PBEsol predicts that Sr3AsBi [Pmmn] has a calculated E_g (direct) of 0.755 eV. PET-OMat-S (machine-learned potential) predicts that Sc8Te3Se [Amm2] has a formation enthalpy of -0.80 eV/atom. PET-OMAD-S (machine-learned potential) predicts that Lu2HfIn5 [Cmmm] has a K_0 of 71 GPa. MACE-MPA-0 (machine-learned potential) gives KYSiSe₃S [No. 4] a formation enthalpy of -1.29 eV/atom.